Calculated properties

Co substituting for Si at the coincidence interface of B20 CoSi(001) with bcc Ta(110), substituting on the most open Si site, one antisite atom per 1.15 nm², matched at 6:15 surface cells, rotated by 1°, Ta strained by 2.7% and -3.2%; r2SCAN meta-GGA (remark: not checked against measurements; an idealized interface, with no sites tried inside the Ta; a lower structure may exist; the host has moments that may be an artifact; the interface was relaxed in a higher electronic state); segregation energy from a substitutional site in bulk CoSi (negative if bound) -0.90 eV
Al on the Si site at the coincidence interface between B20 CoSi(001) and Ti-terminated TiN(111), solute on the most compressed Si site, one per 1.15 nm², 6:15 cell match, 0° rotation, TiN strain 1.5% and -2.4%; r2SCAN meta-GGA (remark: not checked against measurements; an idealized interface, with no sites tried inside the TiN; the host has moments that may be an artifact; the interface was relaxed in a higher electronic state); segregation energy from a substitutional site in bulk CoSi (negative if bound) 0.09 eV